## a Si vacancy near the interface of SiO2 on Si0.5Ge0.5(001) strained to Si, 4.9 Å into the Si0.5Ge0.5 from interface 1, at a site bonded to 2 Ge + 2 Si
DFT-HSE06 results
remark: one site in one model; one charge is only metastable; the defect moves or rebonds away from this site; a nearby site is lower; a lower state of another sort isn't counted; this method missed its lab check; includes rebonding
vertical level above valence band of Si0.5Ge0.5 (charge -3 to -2): 1.01 eV
mass-weighted displacement ΔQ between the charge states (-2/-3): 17.5 amu^½ Å

## Ge vacancy (V_Ge) near the interface of a coherent Si₀.₅Ge₀.₅ film on Si(001), 7.7 Å into Si₀.₅Ge₀.₅ from interface 1, local environment 3 Ge + 1 Si
DFT-HSE06 results
remark: one site in one model; a nearby site is lower; a lower state of another sort isn't counted; the defect moves or rebonds away from this site; this method missed its lab check; includes rebonding
vertical level above valence band of Si0.5Ge0.5 (charge -2 to -1): 0.37 eV
relaxation energy after the vertical transition (charge -2 to -1): 0.03 eV
mass-weighted displacement ΔQ between the charge states (-1/-2): 13.2 amu^½ Å